Q: What does r2SCAN+rVV10 give for the band of the Hf-O stretch of OH bonded to Hf (mixed with the Ti-O stretch of O bonded to C, Hf and Ti; Hf-O stretch of O bonded to Hf and Ti; 2 modes per cell) at the reacting site after the step Hf-O-H* + Ti(OMe)4 → Hf-O-Ti(OMe)3* + MeOH (earlier: HfCl4 binds at O-H and loses Cl as HCl, then H2O replaces the grafted group's Cl with OH, releasing HCl (three times)) on α-cristobalite SiO2(101) with 4.9 single silanols per nm² (1.6 nm² cell) (remark: such values missed their lab check in r2SCAN+rVV10; the product may have lower forms; less sure, as it couples to atoms that were held)?
A: The ω_harm (intensity-weighted mean) is 528 cm-1 and the harmonic vibrational frequency upon H-to-D isotopic substitution is 515 cm-1.